compound & case & method & remark & result \\
\hline
addition WO$_{2}$Cl$_{2}$(g) + NH$_{3}$(g) → W(NH$_{2}$O)(OH)Cl$_{2}$(g) & - & PBE0-D3(BJ)//ωB97X-D3(BJ) & not checked against measurements; strong spin-orbit coupling is left out & enthalpy of reaction at 298 K 260.4 kJ/mol \\
amorphous InGaZnO$_{4}$ with a low mass density of 5.24 g cm⁻³ & O atom (of a hydroxyl; neighbours Ga at 1.85 Å (which has 4 O), Zn at 2.04 Å (3 O); H at 0.984 Å; 0.98 Å from the defect) at interstitial H (charge -1; as a hydroxyl; nearest metals Ga at 2.3 Å, Zn at 2.6 Å, Ga at 2.7 Å, Ga at 3.0 Å and In at 3.6 Å) & DFT (r2SCAN) & not checked against measurements; a learned potential made the glass; metals trap two of the electrons, and in HSE06 such forms are almost never as stable as charge +1; without the cell's charged background, about 0.2 eV higher per unit of positive charge; with the core hole its sign may differ & initial-state O 1s core-level shift (CLS) from the mean O binding energy in the defect-free film 0.87 eV; ΔE$_{B}$(O 1s, initial state) with respect to the same site in the defect-free cell 0.74 eV \\
B20 cobalt monosilicide & gold incorporated on the cobalt sublattice (AuCo) & DFT (r2SCAN) & not checked against measurements & Ω$_{rel}$ 9.7 Å³; formation energy sensitivity to equibiaxial tensile strain in the (001) plane, ∂E$_{form}$/∂ε -184 meV/%; slope of defect formation energy vs. axial tensile strain, uniaxial stress in the [100] direction -67 meV/% \\
V_O defect in amorphous In-Ga-Zn oxide, In/Ga/Zn = 3/1/1 & 168-atom supercell, sample 3, E$_{F}$ at the CBM, referenced to ½O$_{2}$ & DFT (r2SCAN) & a learned potential made the glass; not checked against measurements & lowest defect formation energy over all sites, charge state +2 1.69 eV \\
gaseous Zn2Cl4 in the saturated vapor over solid ZnCl2 & framework structure, space group Pna21, 4 formula units per primitive cell & r²SCAN+rVV10//rev-vdW-DF2 & the same calculation in rev-vdW-DF2 missed its lab check on differences between like compounds; melting and decomposition are ignored & equilibrium mole fraction at the temperature corresponding to a vapor pressure of 1 mmHg 0.015 \\
amorphous SiO$_{2}$ surface bearing 4.1 OH groups per nm² & reaction O-H* + Hf(NMe2)4 → O-Hf(NMe2)3* + HNMe2 (Hf(NMe2)4 = tetrakis(dimethylamido)hafnium) at a full inhibitor layer of bis(dimethylamino)dimethylsilane (bound by SiMe2(NMe2)2 + H* → SiC4H12N* + C2H7N; 2.1 per nm²), less one molecule per cell,, lateral cell area: 1.45 nm² & rev-vdW-DF2//r²SCAN+rVV10 & not checked against measurements; one patch of a glass that a learned potential made; the reference layer relaxed to a lower form; the slab has a lower form & ΔE$_{r}$ for forming the adsorbed products from the non-interacting reactants -1.64 eV; overall energy change of reaction from isolated reactants to isolated products -1.12 eV \\
amorphous InGaZnO_x (In/Ga/Zn molar ratio 2/1/1) & Zn atom (neighbours O at 1.89, 2.11, 2.15 and 2.15 Å; H at 1.85 Å; nearest metal Ga at 2.89 Å; 1.85 Å from the defect) at an O vacancy holding two H (charge +2; as one H on metal and a hydroxyl; the missing O was bonded to 2 In and 2 Zn; nearest metals Zn at 1.9 Å, In at 2.2 Å, In at 2.2 Å, Zn at 2.6 Å and Zn at 3.5 Å) & LAK ΔSCF on r²SCAN geometries & not checked against measurements; a learned potential made the glass; without the cell's charged background, about 0.2 eV higher per unit of positive charge & Zn 2p core-level shift (CLS) from the mean Zn binding energy in the pristine film 0.57 eV \\
Al in place of one Si atom 0.6 Å below the Si-terminated hexagonal MoSi2(10-11) surface & - & rev-vdW-DF2 & this method missed its lab check on pure metals & substitutional energy of Al at the Si site (μ_Al and μ_Si from the pure solids) -0.07 eV; seg. energy (ref. like site at depth 4.5 Å, negative favors this site) -0.14 eV \\
gas-phase dissociative electron attachment e⁻ + SeH(OEt) → SeH⁻ + OEt & - & CCSD(T)//ωB97X-D3(BJ) & not checked against measurements; a structure keeps a stray imaginary mode & thermodynamic threshold (T = 0 K) 0.08 eV \\
amorphous In-Ga-Zn oxide (In:Ga:Zn = 5:1:6) & O atom (bonded to 4 Zn; 3.19 Å from the defect) at an O vacancy (charge 0; the missing O was bonded to 1 In, 1 Ga and 1 Zn; nearest metals Ga at 1.5 Å, Zn at 1.7 Å, In at 2.4 Å, Zn at 3.2 Å and In at 3.7 Å) & DFT (r2SCAN) & such values missed their lab check; a learned potential made the glass; the sign means little, as η is near 1 & electric quadrupole coupling constant C_Q of the O-17 nucleus 2.56 MHz; EFG asymmetry parameter η 0.99 \\
RuCp2 adsorbed on a free monolayer of h-BN & intact molecule, surface coverage 0.74 nm^-2 & rev-vdW-DF2//r²SCAN+rVV10 & not checked against measurements & E$_{ad}$ (negative values indicate attraction to the surface) -0.42 eV \\
the 180° domain wall on (21-30) in wurtzite ZnO & an IDB* with a kink every 2½ cells, whose step moves those kinks, at +5% biaxial strain across the polar axis & r²SCAN+rVV10 & not checked against measurements & domain wall formation energy (DWE) 127.7 mJ/m²; Peierls barrier of the domain wall per unit area 30.5 mJ/m²; E$_{c}$ for barrierless motion of the whole domain wall (0 K) 6.5 MV/cm; change in polarization across the domain wall 122.4 μC/cm2 \\